Computed values

Ba2LuSbO6 (Fm-3m) | r²SCAN | electronic contribution to the dielectric constant from r2SCAN 4.02
Hf7TiO16 (P2) | r²SCAN | electronic contribution to the dielectric constant from r2SCAN 4.63
defect chalcopyrite ZnGa2S4 | r²SCAN | electronic contribution to the dielectric constant from r2SCAN 5.57
defect stannite ZnGa2Se4 (I-42m) | r²SCAN | electronic contribution to the dielectric constant from r2SCAN 6.83
Hg2Sb3Cl (C2/c) | r²SCAN | electronic contribution to the dielectric constant from r2SCAN 13.26
argyrodite-type Cu7PS6 (P213) | r²SCAN | electronic contribution to the dielectric constant from r2SCAN 9.11
TlCuHf2Se5 (Cmcm) | r²SCAN | electronic contribution to the dielectric constant from r2SCAN 9.47
ZnGeTeO6 (P312) | r²SCAN | electronic contribution to the dielectric constant from r2SCAN 3.90
NaInAl2Te4 (I422) | r²SCAN | electronic contribution to the dielectric constant from r2SCAN 9.25
ZnSbO2Cl (P21/m) | r²SCAN | electronic contribution to the dielectric constant from r2SCAN 4.49
SrLaGaO4 (P212121) | r²SCAN | electronic contribution to the dielectric constant from r2SCAN 3.83 [experiment: SrLaGaO4 (tetragonal, I4/mmm): electronic permittivity 4.02 (along c, infrared reflectance)]
chalcopyrite CdSnP2 (I-42d) | r²SCAN | electronic contribution to the dielectric constant from r2SCAN 10.57 [experiment: electronic permittivity 10 (chalcopyrite, 300 K, unpolarized, infrared)]